Compound & Space group & Case & Method & Surface energy [J/m^2] \\
\hline
TiPdSi2 (titanium palladium silicide) & #11 & (0 1 0) facet, d_slab = 7.0 Å & PBEsol & 1.57 \\